First-principles data

Compound; Case; Functional; Remark; Result
gaseous HfCp(OMe)3; name: (cyclopentadienyl)trimethoxohafnium; binary-encounter-Bethe (BEB) theory on Hartree-Fock orbitals with an ωB97M-V threshold; "not checked against measurements; Hartree-Fock's electronic state may differ from DFT's"; "electron-impact ionization rate coefficient (Maxwellian electrons, kT = 2 eV) 7.2e-16 m³/s; electron-impact ionization rate coefficient (Maxwellian electrons, kT = 3 eV) 5.3e-15 m³/s; electron-impact ionization rate coefficient (Maxwellian electrons, kT = 5 eV) 3.3e-14 m³/s; electron-impact ionization rate coefficient (Maxwellian electrons, kT = 10 eV) 1.7e-13 m³/s"
reaction MoO₂(CH₃)I* + H* → MoO₂I* + CH₄* on the Mo(110) surface; -; optB88-vdW//rev-vdW-DF2; "the same calculation in rev-vdW-DF2 missed its lab check; the saddle is only one stage's, and another may be higher; DFT didn't follow the whole path"; activation barrier from the separately adsorbed reactants 0.68 eV
indium zinc oxide (amorphous, 2 In per 1 Zn); "O atom (bonded to 2 In and 2 Zn; 3.07 Å from the defect) at an O vacancy (charge 0; the missing O was bonded to 2 In and 2 Zn; nearest metals In at 1.7 Å, Zn at 2.2 Å, In at 2.4 Å, Zn at 2.6 Å and Zn at 3.3 Å)"; r2SCAN meta-GGA; "such values missed their lab check; a learned potential made the glass; the sign means little, as η is near 1"; "quadrupole coupling C_Q of ¹⁷O 0.87 MHz; field-gradient asymmetry η 0.99"
the gas-phase ion-pair formation e⁻ + SnCl2(SMe2) → SnCl2⁻ + Me2S⁺ + e⁻; -; r2SCAN-D4//ωB97X-D3(BJ); not checked against measurements; thermochemical threshold energy at 0 K 7.63 eV